Computed values

optB88-vdW//rev-vdW-DF2 run on reaction Rh(Cp)* + O* → Rh(cyclo[CCHCHCHCH])* + OH* on Rh(100) (remark: this method puts whole depositions too far uphill; an adsorbate's ring lies on the surface, and has nearly left its metal) finished: reaction energy (each species adsorbed separately) = -0.02 eV
optB88-vdW//rev-vdW-DF2 run on Ni(TMEDA)Cl₂* + Al(C₂H₅)₃* → Ni(TMEDA)Cl* + Al(C₂H₅)₃Cl* on Al-terminated NiAl(100), tmeda: tetramethylethylenediamine (remark: this method puts whole depositions too far uphill) finished: reaction energy (each species adsorbed separately) = -0.29 eV
rev-vdW-DF2//r2SCAN+rVV10 run on otherwise clean Ge(001)-2×1, strained by −1.5% in its plane, reaction SiH2Cl* → SiHCl* + H* (decomposition of an adsorbed fragment; the group's H moves to a surface Ge atom that is three or more bonds from its site, and its Si atom bonds to a surface Ge atom that is two bonds from its site) at the two atoms of one dimer (Ge-SiH2Cl and Ge-Cl), 2.48 nm² cell (remark: not checked against measurements; the reference surface relaxed to a lower form; the surface rearranged as it relaxed) finished: reaction energy (to the product, at the best site found) = -0.06 eV
r2SCAN+rVV10//rev-vdW-DF2 run on the reaction CN* → C* + N* on Si-terminated HfSi(210) (axes b < c < a) (remark: not checked against measurements; the surface itself rearranges) finished: reaction energy (each species adsorbed separately) = -0.22 eV
RPBE//rev-vdW-DF2 run on reaction Sc(CH3C(O)CHC(CH2)O)(acac)2* → Sc(acac)2* + CH3C(O)CHC(CH2)O* on Sc/Si-terminated ScSi(010) (axes c < a < b), acac: acetylacetonate (remark: this method puts whole depositions too far uphill) finished: reaction energy (each species adsorbed separately) = -1.01 eV
rev-vdW-DF2 run on the reaction CH3CH2I* → C2H5* + I* on Ru(0001) precovered with 5.9 Cl per nm², 1.02 nm² cell (remark: not checked against measurements) finished: reaction energy (each species adsorbed separately) = -0.90 eV
r2SCAN+rVV10 run on hydroxylated monoclinic ZrO₂(1̄11), with 2.3 terminal OH, 2.3 bridging OH and 2.3 H₂O per nm², reaction O-H* + AlCl3 → O-AlCl2* + HCl (first ligand exchange), 1.33 nm² cell (remark: not checked against measurements) finished: reaction energy (from the separated reactants to the separated products, at the best site found) = -2.18 eV
optB88-vdW//rev-vdW-DF2 run on TiSi₂(131) surface step SiH₃(ad) → SiH₂(ad) + H(ad) (Strukturbericht C54, Si/Ti-terminated, cell edges a < b < c) (remark: not checked against measurements) finished: reaction energy (each species adsorbed separately) = -0.06 eV
HSE06-D3(BJ)//r2SCAN+rVV10 run on otherwise adsorbate-free InAs(110) surface, reaction Ga(CH3)2* → GaCH3* + CH3* (decomposition of an adsorbed fragment; the group's CH3 moves to a surface In atom that is bonded to its site, and its Ga atom bonds to a surface As atom that is two bonds from its site) at two bonded surface atoms (In-CH3 and As-Ga(CH3)2), 1.57 nm² cell (remark: not checked against measurements) finished: reaction energy = 0.60 eV, reaction energy (to the product, at the best site found) = 0.26 eV
PBE0-D3(BJ) on r2SCAN+rVV10 geometries run on hydrogenated amorphous silicon carbide (SiC:H) with 42% H (modelled as Si40C44H60), reaction Si-C + H2S → Si-SH + H-C of one molecule with one Si-C bond, at one 1.9 Å bond picked as typical, with the attacked Si bonded to 4 C, and the leaving C to 2 H and 2 Si at angles of 106°, 108° and 109° to the bond (remark: the same calculation in r2SCAN+rVV10 missed its lab check on reaction energies; the glass is a bond-switching model) finished: reaction energy (from the free gas and the empty glass, negative if favourable) = 2.04 eV
r2SCAN+rVV10//rev-vdW-DF2 run on reaction Hf(Cp)* + H* → Hf* + CpH* on Hf/N-terminated HfN(100) (remark: this method puts whole depositions too far uphill) finished: reaction energy (each species adsorbed separately) = 1.72 eV
optB88-vdW//rev-vdW-DF2 run on dissociation of adsorbed CH₃NH into CH₂NH* and H* on Al-terminated ZrAl₃(110) (D0₂₃ structure) (remark: not checked against measurements) finished: reaction energy (each species adsorbed separately) = 0.91 eV
optB88-vdW//rev-vdW-DF2 run on reaction Ta(HN(CH3)2)(N(CH3)2)4(NH2)* → Ta(N(CH3)2)4(NH2)* + HN(CH3)2* on N-terminated ε-TaN(10-11) (remark: this method puts whole depositions too far uphill) finished: reaction energy (each species adsorbed separately) = -2.63 eV
optB88-vdW//rev-vdW-DF2 run on elementary step CHCHCHCC* + * → CHCHCC* + CH* on Al-terminated Ni₂Al₃(101̄1) (remark: not checked against measurements) finished: reaction energy (each species adsorbed separately) = -0.58 eV
optB88-vdW//rev-vdW-DF2 run on dissociation of adsorbed SiI₄ into adsorbed SiI₃ and I on Mo/Si-terminated tetragonal MoSi₂(110) (remark: not checked against measurements) finished: reaction energy (each species adsorbed separately) = -0.80 eV
optB88-vdW//rev-vdW-DF2 run on surface reaction CH₃OH_ads → CH₃_ads + OH_ads on Mo(321) with a F precoverage of 10.8 × 10¹⁴ atoms/cm², 1.11 nm² cell (remark: not checked against measurements) finished: reaction energy (each species adsorbed separately) = -0.87 eV
r2SCAN+rVV10//rev-vdW-DF2 run on the reaction CH* → C* + H* on Si-terminated tetragonal WSi2(112) precovered with 4.8 Cl per nm², 1.24 nm² cell (remark: not checked against measurements) finished: reaction energy (each species adsorbed separately) = 1.26 eV
RPBE//rev-vdW-DF2 run on reaction iPr-amd* → CH3CH(CH3)NC(CH3)N* + CH3CHCH3* on Al/Cu-terminated θ-CuAl2(101), iPr-amd: N,N'-diisopropylacetamidinate (remark: not checked against measurements) finished: reaction energy (each species adsorbed separately) = -0.63 eV
RPBE//r2SCAN+rVV10 run on hydroxylated bixbyite Y₂O₃(111) with 3.1 bridging OH/nm², reaction O-H* + TiCl4 → O-TiCl3* + HCl (first ligand exchange), 1.94 nm² cell (remark: not checked against measurements; other bonds change too) finished: reaction energy (from the separated reactants to the separated products) = -0.55 eV, desorption energy of the gaseous product = 0.01 eV
RPBE//r2SCAN+rVV10 run on hydroxylated α-Al2O3(0001), with 15.3 bridging OH per nm², reaction O-H* + BEt3 → O-BEt2* + C2H6 (first ligand exchange), 1.37 nm² cell (remark: not checked against measurements; other bonds change too) finished: reaction energy (from the separated reactants to the separated products) = -0.42 eV, reaction energy (from the separated reactants to the adsorbed products, before desorption) = -0.22 eV, desorption energy of the gaseous product = -0.20 eV
RPBE//r2SCAN+rVV10 run on clean (0001) surface of Co, reaction SiH2Cl2 → SiH2Cl* + Cl* (dissociative adsorption), 0.84 nm² cell (remark: not checked against measurements) finished: reaction energy (from the separated reactants to the product) = -1.04 eV
optB88-vdW//rev-vdW-DF2 run on Si₂H₆* → SiH₃SiH₂* + H* on the Si-terminated NbSi₂(101̄2) surface with 7.8 CH₃O/nm² preadsorbed, 1.53 nm² cell (remark: not checked against measurements; the surface itself rearranges; an adsorbed state may be short-lived; it may split as it lands) finished: reaction energy (each species adsorbed separately) = 0.77 eV
RPBE//rev-vdW-DF2 run on the reaction HCHO* → HCO* + H* on Si-terminated ZrSi2(021) (axes c < a < b) (remark: not checked against measurements) finished: reaction energy (each species adsorbed separately) = 0.23 eV
rev-vdW-DF2//r2SCAN+rVV10 run on (101)-oriented alpha-cristobalite SiO₂ with a silanol number of 4.9 OH/nm2 (all single silanols), reaction O-SiH2I* + O → O-SiHI* + OH (hydrogen abstraction by a radical; following O-H* + SiH2I2 → O-SiH2I* + HI; the grafted Si is bonded to one O of the surface), 1.63 nm² cell (remark: not checked against measurements; a structure isn't fully relaxed) finished: reaction energy (from the separated reactants to the adsorbed products, before desorption) = -1.44 eV, desorption energy of the gaseous product = 0.60 eV
r2SCAN+rVV10 run on hydroxylated hexagonal La2O3(0001), with 10.0 OH per nm², reaction O-H* + O-AlCl2* → (O)2AlCl* + HCl (later ligand exchange; following O-H* + AlCl3 → O-AlCl2* + HCl; the grafted Al is bonded to one O and one OH of the surface), 1.20 nm² cell (remark: not checked against measurements; the initial surface has a lower form) finished: reaction energy (to the separated products) = 1.58 eV
rev-vdW-DF2//r2SCAN+rVV10 run on β-Si₃N₄(0001) surface with 6.0 NH₂/nm² and 6.0 NH/nm², reaction N-H* + N-Al(NH2)2* → (N)2Al(NH2)* + NH3 (condensation; following N-H* + AlMe3 → N-AlMe2* + CH4 and then N-AlMe2* + NH3 → N-AlMe(NH2)* + CH4 and then N-AlMe(NH2)* + NH3 → N-Al(NH2)2* + CH4; the grafted Al is bonded to one N and two NH2 of the surface), 1.50 nm² cell (remark: not checked against measurements) finished: reaction energy (to the separated products) = 1.13 eV, reaction energy (to the separated products, at the best site found) = 0.29 eV, reaction energy (to the adsorbed products, before desorption) = 0.45 eV, desorption energy of the gaseous product = 0.68 eV
RPBE//rev-vdW-DF2 run on reaction AlH2(dmap)* → AlH(dmap)* + H* on Al/Cu-terminated η2-CuAl(001) (axes b < c < a), dmap: 1-dimethylamino-2-propoxide (remark: this method puts whole depositions too far uphill) finished: reaction energy (each species adsorbed separately) = 0.24 eV
rev-vdW-DF2//r2SCAN+rVV10 run on bare (110) facet of GaSb, etch step (*Br)(*Sb)GaBr2 → the surface without it + GaBr3(g) (GaBr3 leaving; once the site has reacted with 3 Br2), 1.58 nm² cell (remark: not checked against measurements) finished: reaction energy (to the separated products, at the best site found) = 0.87 eV
rev-vdW-DF2 run on reaction Si₂H₆* → SiH₃SiH₂* + H* on Ni-terminated δ-Ni₂Si(100) (axes b < a < c) precovered with 13.4 Si per nm², 1.05 nm² cell (remark: not checked against measurements; the surface itself rearranges) finished: reaction energy (each species adsorbed separately) = -1.39 eV
RPBE//rev-vdW-DF2 run on decomposition of CH₃CN* to CH₂CN* + H* on the Al/Co termination of CoAl(110) in the presence of preadsorbed aluminum (14.3 atoms/nm²), 0.91 nm² cell (remark: not checked against measurements) finished: reaction energy (each species adsorbed separately) = -0.77 eV
r2SCAN on r2SCAN+rVV10 geometries run on Si₄₀O₄₀N₁₈C₁₀H₁₄ model of amorphous SiOCN with 11 at.% hydrogen, reaction Si-N + HBr → Si-Br + H-N of one molecule with one Si-N bond, at one 1.75 Å bond picked for a low transition state and for a low product, with the attacked Si bonded to 2 O and 2 N, and the leaving N to 3 Si at angles of 125° and 126° to the bond (remark: the same calculation in r2SCAN+rVV10 missed its lab check on reaction energies; the glass is a bond-switching model) finished: reaction energy (from the free gas and the empty glass, negative if favourable) = -0.64 eV
optB88-vdW//rev-vdW-DF2 run on scission of surface-bound Zn(C₂H₅)₂ into surface-bound Zn(C₂H₅) and C₂H₅ on Ni(111) (remark: this method puts whole depositions too far uphill) finished: reaction energy (each species adsorbed separately) = -0.83 eV